Simulation summary

Q: What does r2SCAN give for RhCu9Al8 in R-3m?
A: The E_form is -0.30 eV per atom.

Q: What does r2SCAN give for Pb2SbF7 in Fmm2?
A: The ρ is 6.81 g/cm³, the energy relative to the most stable decomposition products is 15 meV atom⁻¹ and the cohesive energy per atom is 3.97 eV per atom.

Task: estimate the r2SCAN result for Ir2ReO6 (iridium rhenium oxide) in P4_2/mnm.
Answer: theoretical band gap 0.00 eV

Q: What does PBE0 give for TiMgTeO6 in P4_2nm?
A: The theoretical direct gap Eg^dir is 4.47 eV, the theoretical fundamental gap including spin–orbit effects is 4.47 eV and the ρ is 5.10 g/cm³.

Q: What does r2SCAN give for W2Co3Si in P63/mmc (remark: the magnetic order is undecided)?
A: The maximum local magnetic moment is 0.23 μ_B, the magnetisation μ0M is 0.13 T, the magnitude of the spin polarisation P at the Fermi energy is 16 % and the energetic preference for ferromagnetism over the lowest-lying alternative ordering is 3 meV per magnetic atom.

Q: What does r2SCAN give for Pd5AlTe2 in I4/mmm?
A: The G is 18 GPa and the E is 47 GPa.

Task: estimate the RPBE result for the (100) facet of Sc3ZrN4 (scandium zirconium nitride) in Pm-3m (slab: large).
Answer: hydrogen adsorption energy calculated with the RPBE functional 0.24 eV

Q: What does HSE06 give for SrMg2P2 (strontium magnesium phosphide) in P-3m1?
A: The theoretical direct gap Eg^dir is 2.99 eV, the theoretical fundamental gap including spin–orbit effects is 2.09 eV, the ρ is 2.85 g/cm³ and the energy relative to the most stable decomposition products is -123 meV atom⁻¹.